| formula | case | functional | remark | result |
|---|---|---|---|---|
| hydroxylated m-HfO$_{2}$($\bar{1}$11) with terminal and bridging OH coverages of 2.3 and 2.3 nm⁻² | F atom (bonded to Hf of the surface; accepting an H bond from O) of reacted HF (split into F (on Hf) and H (on O)), surface concentration Γ = 0.76 nm⁻² | HSE06 ΔSCF on r2SCAN+rVV10 geometries | not checked against measurements; other products may be lower | F 1s core-level shift with respect to H-bound F in gaseous HF -4.92 eV |
| ZrO$_{2}$ in the monoclinic P21/c phase with cation-site fractions of 12.5% Al and 6.25% Ti and a compensating O-site vacancy fraction of 3.12% | zero pressure, one Zr$_{26}$Al$_{4}$Ti$_{2}$O$_{62}$ SQS | PBEsol | not checked against measurements | mean high-frequency relative permittivity 5.08 |